Calculated properties

| Formula | Symmetry | Case | Functional | Remark | Result |
|---|---|---|---|---|---|
| BaCaZn | - | slab model of the (100) surface, about 14 Å thick (on the ordered crystal's own axes), with Cd for the outermost Ca | HISS+SOC | - | work function φ 2.7 eV |
| Cu3AsSSe3 | Cm | - | LDA | - | DOS within ~0.4 eV of E_F 0.365 states/eV per atom |
| PbO (lead monoxide) | P2₁2₁2₁ | (010) slab, 8.2 Å film | r2SCAN+rVV10 | - | E_vac − E_CBM 2.3 eV |
| HfN (hafnium mononitride) | P6₃/mmc | (10-10) slab, 8.1 Å film | r²SCAN | - | mean nearest-neighbour distance 2.206 Å; distance between the top and bottom atomic planes of the slab 6.791 Å; minimum nearest-neighbour distance 2.170 Å |
| BaCu₃O₄ | Pm-3n | - | GGA-PBEsol | - | ΔH_f -1.0 eV/atom |
| Zn2ZrF8 | C2/m | (110) surface, 11.2 Å film | rSCAN | - | E_vac − E_CBM 3.8 eV |
| Ag₂In₃ | C2/m | (100) slab, 13.5 Å film | HSE | - | DOS within ~0.2 eV of E_F 0.317 states/eV per atom |
| TaNb2Si6 | C222 | In substituting for Si (next to 2 Nb, 9 Si and 3 Ta), 1 in 24 | HSE | - | DOS within ~0.4 eV of E_F 0.245 states/eV per atom |
| Ti₆Co₅Cu | Immm | (001) slab, 18.8 Å film | r²SCAN | doubtful | net magnetic moment μ 0.2 μB per atom |
| NbMoWSe₆ | Cm | - | r2SCAN+D3(BJ) | - | density 7.499 g/cm3; mean nearest-neighbour distance 2.534 Å; a-axis lattice constant 12.89 Å; b lattice parameter 3.363 Å; unit-cell parameter c 10.07 Å; conventional unit cell angle β 120.8 deg |
| Zn₇Se₆Te | Imm2 | neutral selenium vacancy defect (site 2 of 3), 28-atom cell | HISS+SOC | - | calculated largest energy gap near the Fermi level 1.918 eV; calculated occupied-unoccupied gap 1.918 eV |
| Ti₃Nb₃GeSi₂ | P-62m | - | GGA-PBEsol | - | volume per atom 16 Å^3/atom |
| ZrTiGe₂Te₂ | P4mm | - | PET-MAD-S 1.6 (machine-learned potential) | - | second-order elastic constant C44 64.11 GPa; ν_H 0.234; longitudinal wave speed c_L in a polycrystal 4.388 km s⁻¹; shear sound speed (polycrystalline) 2.584 km s⁻¹; θ_D from elastic constants 308.6 K |
| CdHg₃SeTe₃ | R3m | bromine incorporated on the selenium sublattice, 1 in 4 | r2SCAN+D4 | - | substitutional energy -0.1 eV |
| InBiS | C2/m | atomically thin sheet, 5 layers | MS-PBEl | - | E_vac − E_CBM 3.9 eV |
| Pu₄As₃P | Pm-3m | antimony incorporated on the phosphorus sublattice, 1 in 4 | GGA-PBEsol | - | DOS within ~0.4 eV of E_F 3.074 states/eV per atom; DOS spin polarization near E_F 96.51 %; net magnetic moment of the simulation cell (spin only) 79.67 Bohr magnetons; highest spin magnetic moment among all atomic sites 4.662 Bohr magnetons |